Computed values

phosphorus impurity at the Σ5 (210)[001] symmetric tilt boundary in fcc rhodium (1.24 at/nm² of solute) was studied in PBEsol (remark: the same calculation in r2SCAN missed its lab check), where its E_seg at the most stable site (reference: most stable site in bulk Rh, negative = bound) equals -1.90 eV.